Relaxed structures from a DFT study of these cases:
- an N vacancy with added S near the interface of SiO2 on the polar faces of GaN
- an N vacancy near the interface of SiO2 on the polar faces of GaN

They can include metastable forms and reference structures, such as a clean host or a free molecule. Learned potentials proposed many of the starting structures, and made any amorphous part.

A periodic cell (Ga79H6N74O73SSi33, charge +1), relaxed in HSE06:
266
Lattice="11.4786 0 0 -0.4415 11.4701 0 0.483 -0.349 25.1699" pbc="T T T"
N 2.31 8.902 0.443
N 8.471 7.261 0.511
N 4.609 11.169 0.601
N 9.394 4.239 0.707
N 6.259 4.939 0.745
N 3.235 5.79 0.722
N 0.129 6.532 0.729
N 5.424 8.07 0.691
N 10.725 9.619 0.831
N 7.736 10.405 0.843
N 1.903 0.514 0.861
N 10.329 1.245 0.907
N 7.212 1.982 0.892
N 1.027 3.527 0.856
N 4.124 2.783 0.967
Ga 10.268 7.792 1.246
Ga 4.085 9.407 1.205
Ga 3.738 0.942 1.333
Ga 8.025 5.489 1.255
Ga 1.893 7.117 1.258
Ga 7.212 8.603 1.316
Ga 1.043 10.145 1.318
Ga 6.774 0.17 1.365
Ga 8.991 2.487 1.427
Ga 2.779 4.056 1.439
Ga 11.135 4.793 1.359
Ga 5.01 6.26 1.362
Ga 0.577 1.763 1.493
Ga 5.897 3.243 1.514
Ga 9.469 10.947 1.479
N 1.919 7.11 3.246
N 10.271 7.839 3.245
N 4.108 9.381 3.216
N 6.773 0.186 3.333
N 3.702 0.956 3.323
N 11.167 4.786 3.322
N 8.08 5.558 3.257
N 5.004 6.319 3.309
N 7.21 8.598 3.276
N 1.044 10.132 3.284
N 0.602 1.747 3.418
N 8.972 2.5 3.384
N 5.893 3.254 3.431
N 2.787 4.046 3.379
N 9.437 10.911 3.407
Ga 1.935 0.447 3.939
Ga 9.398 4.299 3.949
Ga 3.235 5.843 3.942
Ga 0.145 6.586 3.882
Ga 8.527 7.324 3.922
Ga 5.432 8.113 3.898
Ga 2.37 8.874 3.92
Ga 10.759 9.608 3.925
Ga 7.656 10.383 3.945
Ga 4.567 11.144 3.936
Ga 10.308 1.234 4.006
Ga 7.214 1.963 3.994
Ga 4.111 2.744 3.981
Ga 1.017 3.541 3.992
Ga 6.334 5.06 3.959
N 1.926 0.46 5.899
N 7.208 1.984 5.939
N 4.117 2.763 5.937
N 1.022 3.538 5.937
N 9.407 4.302 5.909
N 6.327 5.067 5.915
N 3.255 5.846 5.904
N 0.164 6.59 5.863
N 8.534 7.342 5.904
N 5.449 8.115 5.879
N 2.377 8.884 5.898
N 10.77 9.633 5.883
N 7.66 10.396 5.905
N 4.577 11.156 5.909
N 10.314 1.229 5.96
Ga 6.787 0.2 6.549
Ga 3.687 0.964 6.515
Ga 0.617 1.739 6.54
Ga 8.973 2.511 6.531
Ga 5.896 3.281 6.54
Ga 2.793 4.063 6.513
Ga 11.172 4.819 6.523
Ga 8.081 5.554 6.548
Ga 1.921 7.101 6.519
Ga 10.32 7.862 6.489
Ga 7.204 8.628 6.522
Ga 4.145 9.381 6.542
Ga 1.044 10.158 6.521
Ga 9.433 10.891 6.525
Ga 5.021 6.342 6.552
N 10.321 7.881 8.448
N 6.803 0.212 8.512
N 3.69 0.98 8.47
N 0.638 1.747 8.516
N 8.965 2.507 8.47
N 5.898 3.297 8.501
N 2.783 4.088 8.456
N 11.167 4.827 8.485
N 8.073 5.551 8.523
N 5.043 6.345 8.542
N 1.933 7.11 8.495
N 7.212 8.639 8.5
N 4.169 9.389 8.53
N 1.056 10.18 8.492
N 9.448 10.886 8.481
Ga 10.301 1.228 9.024
Ga 4.101 2.797 9.03
Ga 8.554 7.354 8.966
Ga 1.964 0.467 9.15
Ga 7.209 2.01 9.137
Ga 1.031 3.571 9.092
Ga 9.414 4.268 9.129
Ga 3.278 5.828 9.125
Ga 0.138 6.612 9.09
Ga 2.372 8.91 9.065
Ga 4.588 11.214 9.091
Ga 6.317 5.047 9.236
Ga 5.492 8.105 9.203
Ga 10.784 9.64 9.159
Ga 7.695 10.412 9.168
N 10.33 1.229 10.936
N 4.028 2.84 10.913
N 0.205 6.633 11.04
N 7.175 2.03 11.104
N 0.994 3.564 11.066
N 9.428 4.184 11.058
N 3.288 5.847 11.106
N 2.387 8.925 11.052
N 10.875 9.666 11.096
N 7.735 10.477 11.123
N 4.557 11.248 11.062
N 2 0.512 11.255
N 6.238 4.992 11.282
S 8.57 7.343 11.268
N 5.449 8.144 11.253
Ga 0.576 1.755 11.423
Ga 1.971 7.118 11.398
Ga 4.131 9.469 11.468
Ga 6.802 0.262 11.74
Ga 3.795 1.138 11.723
Ga 9.001 2.404 11.722
Ga 5.734 3.159 11.72
Ga 11.153 4.849 11.678
Ga 9.558 10.942 11.702
Ga 2.761 4.059 11.76
Ga 8.036 5.206 11.891
Ga 1.089 10.193 11.884
Ga 4.972 6.335 12.002
Ga 10.66 7.973 12.044
Ga 7.077 8.894 12.03
O 4.88 2.039 13.171
O 10.699 -0.073 13.338
H 2.749 3.98 13.281
O 8.949 1.884 13.45
O 11.092 5.283 13.417
O 6.046 11.133 13.397
O 8.412 5.074 13.606
H 10.642 8.061 13.56
O 1.43 9.631 13.563
O 4.762 6.289 13.807
O 7.322 8.931 13.804
Si 9.725 0.768 14.338
Si 9.813 5.252 14.387
Si 6.909 10.335 14.514
Si 4.906 2.373 14.801
O 3.032 7.931 14.792
O 6.064 3.516 14.903
Si 2.278 9.367 14.897
O 3.41 10.532 14.944
O 8.21 11.19 14.958
Si 3.852 6.564 15.125
O 3.437 2.864 15.245
O 2.721 5.388 15.286
O 9.72 6.605 15.292
O 9.942 4.012 15.378
O 10.599 1.469 15.504
O 5.287 1.103 15.7
O 0.915 3.353 15.823
O 5.899 10.153 15.765
Si 2.423 3.928 15.937
O 7.389 5.692 16.016
Si 4.546 11.008 16
Si 10.854 2.943 16.131
Si 6.783 4.182 16.21
O 1.42 9.413 16.242
Si 8.575 6.762 16.417
O 4.695 6.686 16.538
O 8.217 8.343 16.615
O 7.832 3.129 16.826
O 10.437 9.794 16.873
O 5.583 4.358 17.285
O 2.695 4.03 17.497
Si 0.435 9.511 17.497
Si 8.964 9.501 17.488
O 4.007 10.773 17.493
O 10.311 2.972 17.674
O 8.024 10.799 17.713
Si 5.239 5.839 17.854
O 9.112 6.297 17.871
Si 8.745 3.005 18.169
O 0.492 8.113 18.328
O 0.887 10.735 18.479
O 6.59 6.314 18.664
O 8.401 1.647 18.947
Si 2.725 4.782 18.907
O 4.053 5.718 18.942
Si 4.747 -0.262 19.026
Si 7.898 0.122 19.024
O 9.314 9.034 19.002
O 6.312 0.055 19.116
O 1.426 5.719 19.111
Si 8.117 5.84 19.068
O 8.329 4.231 19.159
O 3.957 1.122 19.312
Si 0.957 7.192 19.579
Si 1.113 -0.239 20.019
O 2.786 3.575 19.954
O 3.879 9.98 20.004
O 1.613 1.271 20.318
Si 3.06 2.033 20.31
O 2.239 7.889 20.271
Si 9.375 9.98 20.324
O 8.036 10.871 20.36
O 10.586 11.048 20.356
O 8.574 6.527 20.453
O 11.209 6.986 20.635
Si 2.759 9.267 20.935
O 1.499 10.275 21.018
Si 9.756 7.267 21.276
O 9.522 8.86 21.458
O 3.899 2.187 21.682
O 5.355 0.081 22.327
O 3.2 8.912 22.461
Si 4.825 1.511 22.799
O 9.643 6.727 22.825
O 5.731 9.001 23.409
O 4.932 4.527 23.506
O 6.034 2.288 23.555
O 9.792 2.267 23.632
O 11.081 4.618 23.556
O 2.341 5.099 23.57
O 1.091 7.698 23.558
O 8.372 4.441 23.65
O 6.982 6.606 23.666
O 7.804 -0.209 23.815
O 1.143 1.233 23.752
O 4.289 6.959 23.819
Si 2.277 8.734 23.793
O 8.34 8.674 23.822
Ga 5.62 10.743 23.758
O 9.928 10.692 23.835
Ga 0.77 5.936 23.929
Si 8.536 7.089 23.938
O 1.667 10.246 23.883
O 3.724 1.062 23.974
Ga 6.611 4.043 23.95
Ga 10.875 0.933 24.095
Si 9.804 3.806 24.05
Si 3.791 5.433 24.092
Si 5.748 7.604 24.089
Si 8.463 10.206 24.241
Si 2.331 0.321 24.271
H 7.672 1.602 25.038
H 1.522 3.126 25.004
H 11.156 9.388 24.986
H 4.684 2.459 25.122

A periodic cell (Ga79H6N74O73SSi33, net moment 1 μB), relaxed in HSE06:
266
Lattice="11.4786 0 0 -0.4415 11.4701 0 0.483 -0.349 25.1699" pbc="T T T"
N 2.297 8.87 0.438
N 8.456 7.228 0.501
N 4.59 11.134 0.597
N 9.376 4.206 0.695
N 6.244 4.904 0.74
N 3.22 5.755 0.709
N 0.115 6.5 0.714
N 5.408 8.035 0.683
N 1.008 3.491 0.844
N 10.706 9.585 0.822
N 7.716 10.371 0.836
N 1.884 0.482 0.852
N 10.309 1.213 0.9
N 7.192 1.947 0.89
N 4.105 2.746 0.961
Ga 10.251 7.758 1.244
Ga 4.069 9.371 1.21
Ga 3.717 0.906 1.34
Ga 8.009 5.457 1.255
Ga 1.877 7.082 1.257
Ga 7.195 8.568 1.316
Ga 1.024 10.111 1.315
Ga 6.754 0.135 1.371
Ga 8.971 2.454 1.426
Ga 2.76 4.02 1.431
Ga 11.118 4.76 1.352
Ga 4.992 6.225 1.361
Ga 0.558 1.729 1.492
Ga 5.875 3.208 1.514
Ga 9.45 10.912 1.478
N 8.054 5.52 3.247
N 1.896 7.069 3.237
N 10.246 7.799 3.234
N 4.085 9.341 3.21
N 6.745 0.146 3.33
N 3.677 0.915 3.32
N 11.142 4.746 3.306
N 4.979 6.28 3.301
N 7.184 8.559 3.269
N 1.019 10.092 3.273
N 0.578 1.704 3.41
N 8.945 2.461 3.377
N 5.864 3.215 3.426
N 2.762 4.004 3.364
N 9.412 10.87 3.4
Ga 1.909 0.403 3.945
Ga 9.374 4.262 3.946
Ga 3.21 5.798 3.942
Ga 0.119 6.544 3.883
Ga 8.503 7.285 3.923
Ga 5.405 8.073 3.906
Ga 2.344 8.835 3.92
Ga 10.736 9.567 3.926
Ga 7.629 10.343 3.948
Ga 4.54 11.102 3.946
Ga 10.282 1.194 4.006
Ga 7.185 1.924 3.995
Ga 4.08 2.704 3.988
Ga 0.993 3.501 3.988
Ga 6.307 5.021 3.961
N 0.129 6.541 5.85
N 1.896 0.409 5.894
N 10.281 1.184 5.949
N 7.169 1.939 5.932
N 4.077 2.717 5.937
N 0.991 3.491 5.919
N 9.376 4.263 5.896
N 6.294 5.025 5.908
N 3.224 5.792 5.89
N 8.503 7.302 5.894
N 5.415 8.072 5.879
N 2.346 8.842 5.883
N 10.743 9.586 5.875
N 7.626 10.353 5.901
N 4.543 11.11 5.911
Ga 3.65 0.916 6.533
Ga 0.59 1.694 6.538
Ga 8.937 2.471 6.518
Ga 5.855 3.24 6.542
Ga 2.749 4.018 6.536
Ga 11.146 4.766 6.53
Ga 8.048 5.514 6.547
Ga 1.892 7.055 6.51
Ga 10.292 7.814 6.496
Ga 7.171 8.583 6.528
Ga 1.016 10.108 6.54
Ga 9.405 10.841 6.522
Ga 6.75 0.154 6.555
Ga 4.981 6.295 6.562
Ga 4.104 9.334 6.559
N 8.919 2.47 8.443
N 1.901 7.056 8.444
N 10.29 7.829 8.444
N 6.759 0.164 8.516
N 3.647 0.925 8.483
N 0.602 1.686 8.489
N 5.848 3.255 8.493
N 2.723 4.033 8.471
N 11.138 4.757 8.476
N 8.03 5.513 8.513
N 4.993 6.296 8.534
N 7.179 8.595 8.5
N 4.122 9.338 8.538
N 1.023 10.122 8.5
N 9.414 10.831 8.469
Ga 10.267 1.189 8.985
Ga 4.049 2.751 9.038
Ga 8.525 7.309 8.979
Ga 7.167 1.974 9.121
Ga 0.978 3.481 9.148
Ga 9.376 4.232 9.113
Ga 0.134 6.553 9.09
Ga 2.316 8.817 9.11
Ga 4.542 11.158 9.111
Ga 1.909 0.419 9.186
Ga 6.269 5.007 9.235
Ga 3.209 5.793 9.162
Ga 5.451 8.053 9.198
Ga 10.755 9.585 9.169
Ga 7.664 10.37 9.165
N 10.244 1.195 10.863
N 3.982 2.777 10.918
N 9.37 4.162 11.036
N 0.194 6.537 10.973
N 7.127 2 11.077
N 0.917 3.429 11.127
N 3.24 5.778 11.081
N 2.332 8.82 11.05
N 10.846 9.632 11.131
N 7.708 10.441 11.128
N 4.527 11.181 11.104
N 1.951 0.451 11.247
N 5.416 8.097 11.233
N 6.197 4.948 11.272
S 8.547 7.309 11.285
Ga 4.055 9.383 11.441
Ga 0.453 1.604 11.63
Ga 11.118 4.803 11.639
Ga 6.772 0.234 11.714
Ga 3.737 1.082 11.718
Ga 8.951 2.384 11.659
Ga 5.684 3.122 11.715
Ga 9.55 10.935 11.656
Ga 2.7 4.011 11.755
Ga 1.917 7.002 11.785
Ga 7.988 5.173 11.886
Ga 1.11 10.11 11.881
Ga 4.899 6.281 11.972
Ga 7.04 8.841 12.002
Ga 10.707 7.857 12.054
O 10.959 0.296 13.161
O 4.856 2.078 13.197
H 2.701 3.951 13.282
H 1.764 6.996 13.306
O 9.033 2.022 13.435
O 11 5.334 13.361
O 6.648 -0.038 13.469
O 8.339 5.094 13.616
O 1.539 9.791 13.612
O 4.778 6.344 13.795
O 7.23 9.027 13.774
Si 9.874 0.92 14.255
Si 9.753 5.313 14.355
Si 7.027 10.48 14.466
Si 4.917 2.453 14.807
O 8.493 11.157 14.756
O 6.077 3.599 14.906
O 3.189 8.08 14.922
Si 2.394 9.487 14.928
O 3.545 10.639 14.968
Si 3.918 6.653 15.133
O 9.682 6.705 15.217
O 3.456 2.963 15.261
O 2.763 5.506 15.337
O 9.943 4.132 15.413
O 10.67 1.59 15.487
O 5.315 1.24 15.777
O 0.937 3.501 15.821
O 6.09 10.374 15.786
Si 2.458 4.037 15.946
O 7.418 5.747 16.042
Si 4.673 11.123 16.021
Si 10.889 3.068 16.126
Si 6.811 4.232 16.214
O 1.509 9.542 16.264
Si 8.598 6.837 16.402
O 4.791 6.733 16.538
O 8.256 8.42 16.631
O 7.865 3.172 16.821
O 10.504 9.836 16.872
O 5.637 4.4 17.321
O 2.719 4.088 17.514
Si 0.504 9.566 17.499
Si 9.032 9.564 17.494
O 4.138 10.807 17.507
O 10.354 3.049 17.672
O 8.116 10.883 17.718
O 9.164 6.369 17.849
Si 5.298 5.895 17.857
Si 8.787 3.07 18.158
O 0.557 8.152 18.31
O 0.93 10.777 18.508
O 6.642 6.383 18.67
Si 2.786 4.84 18.919
O 4.104 5.79 18.941
Si 4.831 -0.227 19.044
Si 7.975 0.19 19.035
O 8.464 1.718 18.959
Si 8.17 5.907 19.048
O 9.385 9.102 19.011
O 8.375 4.299 19.143
O 6.391 0.116 19.156
O 1.484 5.768 19.154
O 4.01 1.142 19.325
Si 1.003 7.249 19.582
Si 1.176 -0.174 20.037
O 2.888 3.629 19.962
O 3.964 10.006 20.016
O 1.649 1.352 20.291
Si 3.115 2.077 20.305
O 2.267 7.971 20.276
Si 9.441 10.03 20.345
O 8.622 6.586 20.437
O 8.115 10.938 20.369
O 10.662 11.085 20.411
O 11.248 7.046 20.633
Si 2.824 9.327 20.951
O 1.608 10.386 21.041
Si 9.794 7.309 21.281
O 9.56 8.9 21.473
O 3.926 2.195 21.694
O 5.355 0.06 22.331
O 3.226 8.932 22.479
Si 4.824 1.486 22.81
O 9.655 6.732 22.816
O 5.735 8.97 23.403
O 4.93 4.505 23.491
O 11.067 4.597 23.545
O 1.113 7.659 23.526
O 9.785 2.244 23.614
O 6.027 2.259 23.578
O 8.363 4.42 23.634
O 2.335 5.062 23.555
O 1.126 1.199 23.74
O 6.977 6.58 23.653
O 7.788 -0.238 23.809
O 4.278 6.931 23.806
O 8.332 8.649 23.812
Si 2.279 8.71 23.792
Ga 5.604 10.709 23.768
O 9.91 10.668 23.831
Ga 0.767 5.905 23.922
Si 8.531 7.064 23.928
O 1.637 10.21 23.883
O 3.705 1.025 23.961
Si 9.792 3.781 24.041
Ga 6.603 4.02 23.956
Ga 10.857 0.907 24.095
Si 3.782 5.403 24.082
Si 5.739 7.573 24.083
Si 8.446 10.178 24.238
Si 2.312 0.286 24.265
H 7.646 1.566 25.036
H 1.503 3.086 24.993
H 11.138 9.357 24.977
H 4.67 2.418 25.117

A periodic cell (Ga79H6N74O73SSi33, charge -1), relaxed in HSE06:
266
Lattice="11.4786 0 0 -0.4415 11.4701 0 0.483 -0.349 25.1699" pbc="T T T"
N 2.292 8.872 0.43
N 8.453 7.232 0.496
N 4.585 11.135 0.591
N 9.37 4.208 0.685
N 6.241 4.906 0.731
N 3.216 5.756 0.702
N 0.11 6.502 0.706
N 5.405 8.036 0.677
N 1.88 0.484 0.843
N 1.003 3.494 0.836
N 10.702 9.589 0.812
N 7.711 10.373 0.825
N 10.304 1.216 0.891
N 7.186 1.949 0.882
N 4.1 2.748 0.953
Ga 10.248 7.761 1.245
Ga 4.065 9.372 1.21
Ga 3.712 0.909 1.341
Ga 8.005 5.459 1.255
Ga 1.872 7.083 1.256
Ga 7.191 8.57 1.316
Ga 1.018 10.113 1.314
Ga 6.75 0.137 1.371
Ga 8.965 2.457 1.424
Ga 2.754 4.021 1.43
Ga 11.113 4.761 1.35
Ga 4.988 6.226 1.361
Ga 0.553 1.731 1.489
Ga 5.87 3.21 1.512
Ga 9.445 10.914 1.474
N 8.049 5.523 3.239
N 1.89 7.071 3.228
N 10.241 7.801 3.224
N 4.08 9.343 3.202
N 6.739 0.149 3.323
N 3.671 0.918 3.312
N 11.136 4.749 3.297
N 4.973 6.282 3.295
N 7.179 8.562 3.262
N 1.014 10.095 3.265
N 0.572 1.707 3.401
N 8.939 2.465 3.368
N 5.858 3.219 3.419
N 2.756 4.006 3.358
N 9.405 10.873 3.39
Ga 1.903 0.406 3.946
Ga 9.368 4.266 3.949
Ga 3.204 5.8 3.945
Ga 0.112 6.546 3.886
Ga 8.498 7.289 3.926
Ga 5.401 8.075 3.909
Ga 2.338 8.836 3.921
Ga 10.73 9.569 3.928
Ga 4.533 11.105 3.947
Ga 10.276 1.196 4.006
Ga 7.179 1.928 3.996
Ga 4.074 2.707 3.991
Ga 0.986 3.504 3.99
Ga 6.303 5.024 3.965
Ga 7.623 10.345 3.951
N 0.122 6.543 5.84
N 1.889 0.414 5.885
N 10.273 1.189 5.939
N 7.162 1.943 5.926
N 4.071 2.72 5.933
N 0.983 3.495 5.913
N 9.368 4.269 5.889
N 6.289 5.029 5.904
N 3.217 5.794 5.886
N 8.499 7.306 5.885
N 5.41 8.074 5.872
N 2.34 8.842 5.873
N 10.736 9.589 5.865
N 7.618 10.355 5.894
N 4.535 11.114 5.903
Ga 3.642 0.919 6.54
Ga 0.582 1.698 6.543
Ga 8.931 2.478 6.521
Ga 5.849 3.245 6.548
Ga 2.74 4.02 6.542
Ga 11.14 4.773 6.541
Ga 1.88 7.056 6.518
Ga 10.288 7.817 6.511
Ga 7.169 8.584 6.536
Ga 1.008 10.111 6.541
Ga 9.399 10.845 6.526
Ga 6.743 0.158 6.559
Ga 8.043 5.523 6.557
Ga 4.974 6.298 6.567
Ga 4.098 9.336 6.56
N 8.909 2.478 8.438
N 1.889 7.056 8.44
N 10.287 7.832 8.44
N 6.748 0.172 8.511
N 3.639 0.929 8.481
N 0.592 1.687 8.482
N 5.841 3.262 8.492
N 2.714 4.033 8.468
N 11.129 4.759 8.472
N 8.024 5.522 8.51
N 4.985 6.3 8.529
N 7.173 8.597 8.497
N 4.118 9.341 8.528
N 1.021 10.124 8.482
N 9.402 10.838 8.456
Ga 10.256 1.193 8.991
Ga 4.042 2.756 9.043
Ga 8.528 7.317 9.018
Ga 7.162 1.981 9.127
Ga 9.372 4.241 9.121
Ga 0.119 6.559 9.148
Ga 2.305 8.817 9.104
Ga 4.534 11.159 9.115
Ga 1.894 0.416 9.194
Ga 0.963 3.482 9.162
Ga 6.266 5.017 9.242
Ga 3.196 5.796 9.164
Ga 5.445 8.056 9.202
Ga 10.751 9.587 9.197
Ga 7.659 10.375 9.162
N 10.218 1.228 10.862
N 3.985 2.782 10.921
N 9.36 4.18 11.036
N 0.192 6.514 11.005
N 2.326 8.817 11.031
N 7.119 2.006 11.079
N 0.913 3.411 11.129
N 3.242 5.774 11.075
N 10.843 9.702 11.097
N 7.694 10.45 11.117
N 4.522 11.18 11.106
N 1.952 0.455 11.232
N 5.407 8.101 11.228
N 6.199 4.959 11.274
S 8.617 7.339 11.289
Ga 4.038 9.381 11.447
Ga 11.122 4.816 11.639
Ga 9.554 10.947 11.616
Ga 6.768 0.234 11.709
Ga 3.724 1.081 11.704
Ga 0.439 1.59 11.65
Ga 8.94 2.413 11.668
Ga 5.684 3.133 11.714
Ga 2.686 4.014 11.748
Ga 1.88 6.997 11.76
Ga 1.08 10.097 11.844
Ga 7.998 5.238 11.869
Ga 4.889 6.286 11.963
Ga 7.067 8.815 11.967
Ga 10.764 7.899 12.616
O 11.009 0.364 13.144
O 4.854 2.088 13.204
H 2.705 3.953 13.277
H 1.851 6.994 13.293
O 9.043 2.044 13.448
O 11.033 5.172 13.415
O 6.672 0.017 13.477
O 8.346 5.095 13.609
O 1.641 9.844 13.568
O 7.195 9.042 13.748
O 4.78 6.341 13.796
Si 9.901 0.937 14.238
Si 9.757 5.25 14.363
Si 7.05 10.498 14.436
O 8.539 11.142 14.706
Si 4.912 2.453 14.809
O 6.072 3.599 14.927
Si 2.428 9.5 14.909
O 3.196 8.079 14.95
O 3.596 10.629 14.983
Si 3.921 6.648 15.129
O 9.713 6.639 15.247
O 3.446 2.955 15.268
O 2.764 5.505 15.347
O 10.673 1.572 15.509
O 9.887 4.089 15.459
O 5.315 1.252 15.797
O 0.921 3.511 15.843
O 6.146 10.408 15.786
Si 2.449 4.035 15.942
Si 4.718 11.129 16.024
Si 10.878 3.051 16.145
O 7.427 5.721 16.072
Si 6.811 4.21 16.237
O 1.509 9.567 16.229
Si 8.621 6.8 16.414
O 4.801 6.718 16.539
O 8.282 8.388 16.634
O 7.846 3.138 16.859
O 10.511 9.834 16.877
O 5.639 4.386 17.348
O 2.723 4.082 17.512
Si 9.043 9.542 17.494
Si 0.522 9.568 17.476
O 4.185 10.794 17.512
O 10.355 3.028 17.699
O 8.124 10.86 17.732
Si 5.303 5.888 17.86
O 9.174 6.347 17.873
Si 8.789 3.051 18.181
O 0.581 8.153 18.291
O 0.952 10.773 18.494
O 6.645 6.374 18.686
Si 2.792 4.837 18.912
O 4.104 5.792 18.943
Si 4.849 -0.236 19.047
Si 7.989 0.171 19.049
O 8.481 1.697 18.988
O 9.398 9.079 19.013
O 1.488 5.763 19.149
Si 8.17 5.891 19.063
O 6.406 0.11 19.188
O 8.373 4.282 19.166
O 4.02 1.13 19.319
Si 1.01 7.246 19.568
Si 1.189 -0.18 20.02
O 2.894 3.624 19.956
O 3.973 9.996 20.017
O 1.658 1.348 20.279
Si 3.125 2.072 20.293
O 2.269 7.966 20.273
Si 9.46 10.014 20.341
O 8.129 10.913 20.381
O 10.675 11.076 20.391
O 8.622 6.575 20.451
O 11.252 7.039 20.617
Si 2.829 9.321 20.948
O 1.615 10.383 21.032
Si 9.805 7.299 21.281
O 9.586 8.892 21.475
O 3.936 2.192 21.681
O 5.348 0.053 22.334
O 3.226 8.926 22.477
Si 4.824 1.484 22.806
O 9.663 6.731 22.819
O 5.735 8.969 23.396
O 4.925 4.5 23.488
O 11.065 4.596 23.535
O 2.333 5.068 23.546
O 1.109 7.661 23.518
O 9.785 2.246 23.601
O 6.029 2.258 23.568
O 8.359 4.416 23.62
O 6.98 6.582 23.647
O 1.121 1.198 23.728
O 7.784 -0.238 23.796
O 4.282 6.927 23.797
Si 2.275 8.711 23.79
O 8.334 8.652 23.798
Ga 5.6 10.706 23.771
O 9.905 10.672 23.818
Ga 0.763 5.906 23.921
Si 8.534 7.068 23.926
O 1.638 10.214 23.87
O 3.698 1.035 23.951
Si 9.789 3.782 24.034
Ga 6.6 4.02 23.955
Ga 10.854 0.91 24.091
Si 3.78 5.402 24.079
Si 5.74 7.573 24.08
Si 8.443 10.181 24.23
Si 2.308 0.289 24.259
H 7.64 1.567 25.028
H 1.498 3.089 24.985
H 11.133 9.359 24.967
H 4.663 2.42 25.11
